Crystal & System & Functional & Remark & Result \\
\hline
amorphous InGaO_x (In/Ga = 1/5) & Ga atom (bonded to 5 O at 1.84 to 1.92 Å), non-defective cell, melt-quench realization 7 & LAK on r2SCAN geometries & such values missed their lab check; a learned potential made the glass & quadrupole coupling C_Q of ⁷¹Ga 16.8 MHz \\
amorphous GaZnO_x (Ga/Zn = 5/1) & Ga atom (neighbours O at 1.82, 1.86, 1.90 and 1.94 Å; nearest metal Ga at 2.94 Å; 2.2 Å from the defect) at an O vacancy (charge +2; the missing O was bonded to 3 Ga; nearest metals Ga at 2.2 Å, Ga at 2.3 Å, Ga at 2.4 Å, Ga at 2.9 Å and Ga at 3.3 Å) & DFT (r2SCAN) & such values missed their lab check; a learned potential made the glass & quadrupole coupling C_Q of ⁷¹Ga -23.5 MHz; field-gradient asymmetry η 0.25 \\
amorphous In-Ga-Zn oxide (In:Ga:Zn = 3:2:1) & Ga atom (bonded to 5 O; to 4 O without the defect; 2.67 Å from the defect) at an O vacancy (charge +2; the missing O was bonded to 1 In, 2 Ga and 1 Zn; nearest metals In at 2.3 Å, Zn at 2.4 Å, Ga at 2.6 Å, Ga at 2.7 Å and Ga at 3.1 Å) & HSE06 on r2SCAN geometries & such values missed their lab check; a learned potential made the glass & quadrupole coupling C_Q of ⁷¹Ga 21.2 MHz \\
a-In–Ga–Zn–O with cation ratio In:Ga:Zn = 1:4:1 & Ga atom (bonded to 5 O; 2.49 Å from the defect) at interstitial H (charge -1; as a hydroxyl; nearest metals Ga at 2.5 Å, Zn at 2.7 Å, In at 2.7 Å, Ga at 3.0 Å and In at 3.0 Å) & LAK on r2SCAN geometries & such values missed their lab check; a learned potential made the glass; it may ionize in a larger cell; metals trap two of the electrons, and in HSE06 such forms are almost never as stable as charge +1; includes a lasting rearrangement of the glass & quadrupole coupling C_Q of ⁷¹Ga 14.9 MHz \\
amorphous Ga-Zn oxide (Ga:Zn = 1:1) & Ga atom (bonded to 4 O at 1.82 to 1.90 Å) (the higher in coupling of 2 such), defect-free, quenched sample 7 & r2SCAN with semicore states & such values missed their lab check; a learned potential made the glass & quadrupole coupling C_Q of ⁷¹Ga 25.1 MHz \\
amorphous GaZnO_x (Ga/Zn = 2/1) & Ga atom (bonded to 5 O at 1.88 to 1.96 Å), non-defective cell, melt-quench realization 8 & r2SCAN with semicore states & such values missed their lab check; a learned potential made the glass & quadrupole coupling C_Q of ⁷¹Ga -18.0 MHz \\
amorphous Ga2O3 & Ga atom (neighbours O at 1.85, 1.85, 1.87 and 1.88 Å; nearest metal Ga at 2.85 Å; 2.23 Å from the defect) at an O vacancy (charge +2; the missing O was bonded to 3 Ga; nearest metals Ga at 2.2 Å, Ga at 2.5 Å, Ga at 2.5 Å, Ga at 3.0 Å and Ga at 3.6 Å) & HSE06 on r2SCAN geometries & such values missed their lab check; a learned potential made the glass & quadrupole coupling C_Q of ⁷¹Ga 18.2 MHz; field-gradient asymmetry η 0.78 \\
amorphous InGaO_x (In/Ga = 2/1) & Ga atom (bonded to 5 O; 2.54 Å from the defect) at interstitial H (charge -1; as a hydroxyl; nearest metals Ga at 2.5 Å, In at 2.6 Å, In at 2.7 Å, Ga at 2.8 Å and In at 3.5 Å) & DFT (r2SCAN) & such values missed their lab check; a learned potential made the glass; it may ionize in a larger cell; metals trap two of the electrons, and in HSE06 such forms are almost never as stable as charge +1 & quadrupole coupling C_Q of ⁷¹Ga -12.3 MHz; field-gradient asymmetry η 0.19 \\
amorphous GaZnO_x (Ga/Zn = 1/5) & Ga atom (bonded to 4 O at 1.82 to 1.88 Å) (the higher in coupling of 2 such), non-defective cell, melt-quench realization 7 & r2SCAN with semicore states & such values missed their lab check; a learned potential made the glass & quadrupole coupling C_Q of ⁷¹Ga 14.6 MHz \\
amorphous InGaZnO4 & Ga atom (bonded to 4 O; 3.19 Å from the defect) at an O vacancy holding one H (charge -1; as H on metal; the missing O was bonded to 2 Ga and 1 Zn; nearest metals Ga at 1.5 Å, Ga at 1.5 Å, Zn at 2.0 Å, Zn at 3.8 Å and In at 3.8 Å) & DFT (r2SCAN) & such values missed their lab check; a learned potential made the glass; metals trap two of the electrons, and in HSE06 such forms are almost never as stable as charge +1 & quadrupole coupling C_Q of ⁷¹Ga 13.0 MHz; field-gradient asymmetry η 0.23 \\
amorphous InGaO_x (In/Ga = 1/2) & Ga atom (bonded to 5 O; 3.89 Å from the defect) at interstitial H (charge -1; as H on metal; nearest metals Ga at 1.5 Å, In at 2.7 Å, Ga at 2.8 Å, Ga at 3.5 Å and Ga at 3.6 Å) & LAK on r2SCAN geometries & such values missed their lab check; a learned potential made the glass; usually not the lowest form at this charge; includes a lasting rearrangement of the glass & quadrupole coupling C_Q of ⁷¹Ga -24.7 MHz \\
a-In–Ga–Zn–O with cation ratio In:Ga:Zn = 1:2:1 & Ga atom (bonded to 4 O; 3.75 Å from the defect) at interstitial H (charge -1; as a hydroxyl; nearest metals Zn at 2.3 Å, Zn at 2.4 Å, Zn at 2.6 Å, Ga at 2.8 Å and Ga at 3.5 Å) & DFT (r2SCAN) & such values missed their lab check; a learned potential made the glass; metals trap two of the electrons, and in HSE06 such forms are almost never as stable as charge +1; includes a lasting rearrangement of the glass & quadrupole coupling C_Q of ⁷¹Ga 15.5 MHz; field-gradient asymmetry η 0.50 \\
amorphous Ga-Zn oxide (Ga:Zn = 1:2) & Ga atom (with a share of the trapped electrons; neighbours O at 1.89, 1.91 and 1.99 Å; nearest metal Zn at 2.37 Å; 4.7 Å from the defect) at interstitial H (charge -1; as a hydroxyl; nearest metals Zn at 2.4 Å, Zn at 2.5 Å, Zn at 2.6 Å, Zn at 2.6 Å and Ga at 3.2 Å) & HSE06 on r2SCAN geometries & such values missed their lab check; a learned potential made the glass; metals trap two of the electrons, and in HSE06 such forms are almost never as stable as charge +1; includes a lasting rearrangement of the glass & quadrupole coupling C_Q of ⁷¹Ga 25.4 MHz; field-gradient asymmetry η 0.63 \\
a-In–Ga–Zn–O with cation ratio In:Ga:Zn = 2:1:3 & Ga atom (bonded to 4 O; 2.77 Å from the defect) at interstitial H (charge +1; as a hydroxyl; nearest metals Zn at 2.3 Å, Zn at 2.5 Å, Zn at 2.5 Å, Zn at 2.6 Å and Ga at 2.8 Å) & HSE06 on r2SCAN geometries & such values missed their lab check; a learned potential made the glass & quadrupole coupling C_Q of ⁷¹Ga 17.5 MHz \\
a-In–Ga–Zn–O with cation ratio In:Ga:Zn = 1:3:2 & Ga atom (bonded to 4 O; 3.70 Å from the defect) at an O vacancy (charge 0; the missing O was bonded to 1 In and 2 Zn; nearest metals Zn at 1.8 Å, In at 1.8 Å, Zn at 1.8 Å, In at 3.4 Å and In at 3.4 Å) & LAK on r2SCAN geometries & such values missed their lab check; a learned potential made the glass & quadrupole coupling C_Q of ⁷¹Ga 26.9 MHz \\
a-In–Ga–Zn–O with cation ratio In:Ga:Zn = 4:1:1 & Ga atom (bonded to 5 O at 1.91 to 2.09 Å), non-defective cell, melt-quench realization 5 & r2SCAN with semicore states & such values missed their lab check; a learned potential made the glass & quadrupole coupling C_Q of ⁷¹Ga -14.4 MHz \\
a-In–Ga–Zn–O with cation ratio In:Ga:Zn = 2:3:1 & Ga atom (with a share of the trapped electrons; neighbours O at 1.90, 1.97, 1.97 and 2.00 Å; nearest metal Ga at 2.91 Å; 1.83 Å from the defect) at an O vacancy (charge 0; the missing O was bonded to 1 In and 2 Ga; nearest metals In at 1.6 Å, Ga at 1.8 Å, Ga at 2.1 Å, In at 2.9 Å and In at 3.6 Å) & DFT (r2SCAN) & such values missed their lab check; a learned potential made the glass & quadrupole coupling C_Q of ⁷¹Ga 22.4 MHz; field-gradient asymmetry η 0.11 \\
amorphous InGaO_x (In/Ga = 1/1) & Ga atom (bonded to 4 O; 3.17 Å from the defect) at an O vacancy (charge +2; the missing O was bonded to 2 In and 2 Ga; nearest metals Ga at 2.0 Å, Ga at 2.1 Å, In at 2.4 Å, In at 2.5 Å and Ga at 3.2 Å) & LAK on r2SCAN geometries & such values missed their lab check; a learned potential made the glass & quadrupole coupling C_Q of ⁷¹Ga 12.6 MHz \\